## face-centered cubic elemental rhodium, (1 1 1)-oriented surface, thickness t = 8.8 Å
MEAM (force field) results
surface energy: 2.6 J/m²

## α-PbO2-type germanium(IV) oxide (Pbcn, No. 60), (1 0 0)-oriented surface, thickness t = 4.4 Å
PBE+D3 results
remark: doubtful: it includes the strain energy of another functional's geometry
surface energy: 1.4 J/m²

## Na3YCl6 (R-3), (11-20) surface, 7.0 Å film
DFT (PBE) results
remark: doubtful: it includes the strain energy of another functional's geometry
surface energy: 0.3 J/m²

## body-centered cubic wolfram, (1 1 0)-oriented surface, thickness t = 6.7 Å
revPBE results
remark: doubtful: it includes the strain energy of another functional's geometry
surface energy: 3.2 J/m²
experimental value: W (Im-3m): mean surface energy 2.9 J/m²

## nickel monoaluminide (R-3m, No. 166), (10-10)-oriented surface, thickness t = 5.5 Å
r2SCAN+rVV10 results
surface energy: 2.1 J/m²

## Ga2InSbAs2 (P3m1, No. 156), (11-20)-oriented surface, thickness t = 4.3 Å
DFT (r2SCAN) results
remark: doubtful: it includes the strain energy of another functional's geometry
surface energy: 0.4 J/m²

## In (Im-3m), (001) surface, 5.6 Å film
DFT (PBEsol) results
surface energy: 0.5 J/m²
experimental value: In (I4/mmm): mean surface energy 0.63 J/m² (generally measured just below the melting point)

## Al2CuAg (R3m, No. 160), (11-20)-oriented surface, thickness t = 7.2 Å
EAM (force field) results
surface energy: 1.2 J/m²

## rock-salt hafnium(III) nitride, (1 1 0)-oriented surface, thickness t = 12.7 Å
r2SCAN+SOC results
remark: doubtful: it includes the strain energy of another functional's geometry
surface energy: 2.9 J/m²

## titanium monosilicide (Cmmm, No. 65), (1 0 0)-oriented surface, thickness t = 3.7 Å
PET-OMat-S (machine-learned potential) results
surface energy: 1.5 J/m²

## PtCoO2 (R-3m), (11-20) surface, 8.4 Å film
DFT (r2SCAN) results
surface energy: 1.7 J/m²

## GaFe2As (P21, No. 4), (1 0 0)-oriented surface, thickness t = 13.6 Å
PET-OMat-S (machine-learned potential) results
surface energy: 1.2 J/m²

## Y2GdN3 (P-3m1, No. 164), (11-20)-oriented surface, thickness t = 3.4 Å
DFT (PBEsol) results
surface energy: 1.7 J/m²

## hafnium zirconate (P-421m, No. 113), (0 0 1)-oriented surface, thickness t = 6.4 Å
DFT (PBEsol) results
surface energy: 1.6 J/m²

## GeSiO4 (P21/c), (010) surface, 4.3 Å film
PET-OMAD-S (machine-learned potential) results
surface energy: 1.1 J/m²

## MoW3 (Cmmm, No. 65), (0 1 0)-oriented surface, thickness t = 4.4 Å
DFT (r2SCAN) results
remark: doubtful: it includes the strain energy of another functional's geometry
surface energy: 3.2 J/m²